r2SCAN+rVV10 gives undoped tetragonal HfO2 (P42/nmc) with charge-uncompensated vacancies on 1.56% of O sites (σ = 0, Hf32O63 supercell) (remark: not checked against measurements) a short lattice constant of the pseudocubic cell of 5.043 angstrom, a pseudocubic lattice parameter b_pc, with a_pc ≤ b_pc ≤ c_pc of 5.044 angstrom and a max(a_pc, b_pc, c_pc) of 5.171 angstrom.
r2SCAN on r2SCAN+rVV10 geometries gives the reaction Si-H + HBr → Si-Br + H2 of one molecule with one Si-H bond in Si44N62H26 supercell representing amorphous SiN:H with 20 at% H (one representative scissile bond of 1.47 Å, first coordination shells: 1 H and 3 N around the attacked Si, 1 Si around the leaving H) (remark: not checked against measurements; the glass is a bond-switching model) a relative energy ΔE of the reactant complex (free gas + empty glass = 0) of 0.93 eV.
r2SCAN predicts that rutile O2Os (r2SCAN-relaxed structure) has a Sharvin conductance per unit area through the (001) plane of 0.406 ×10¹⁵ S/m², a Sharvin conductance per unit area through the (100) plane of 0.458 ×10¹⁵ S/m², a Sharvin conductance per unit area through the (110) plane of 0.476 ×10¹⁵ S/m², a Sharvin conductance per unit area through the (101) plane of 0.433 ×10¹⁵ S/m² and a Sharvin conductance per unit area through the (111) plane of 0.438 ×10¹⁵ S/m².
RPBE at r2SCAN's lattice gives B on Si's site next to a vacancy of Si in diamond cubic Si (Fd-3m) (charge +1, C3v symmetry) a mean bond length d_B–Si from the defect B to its 3 nearest Si atoms (64-atom host supercell, 1×1×1 k-mesh) of 2.039 angstrom.